Computed values

We ran GGA-PBE on Ca2BiBr (P-6m2) and found that its crystallographic density Dx is 4.457 g/cm3, its mean distance to the closest neighbouring atom is 3.206 Å, its lattice parameter a is 4.536 Å, its cell parameter along the c axis is 7.717 Å and its avg. NN distance at the Ca site (7 neighbors) is 3.294 Å.
We ran GGA-PBE on Cu5In3 (P-6m2) and found that its crystallographic density Dx is 8.254 g/cm3, its mean distance to the closest neighbouring atom is 2.569 Å, its lattice parameter a is 4.351 Å, its cell parameter along the c axis is 8.127 Å and its average In-site bond length (first coordination sphere) is 2.818 Å.
When CdIn2Se2Te2 (Fmm2) is calculated with GGA-PBE, the crystallographic density Dx is 5.311 g/cm3 and the mean distance to the closest neighbouring atom is 2.724 Å.
When PbTe (rock salt, Fm-3m) is measured, the density is 8.2 g/cm³ (300 K). We ran DFT-LDA on zinc-blende PbTe (F-43m) and found that its crystallographic density Dx is 6.121 g/cm3, its mean distance to the closest neighbouring atom is 3.090 Å, its lattice parameter a is 7.136 Å and its avg. NN distance at the Pb site (4 neighbors) is 3.090 Å.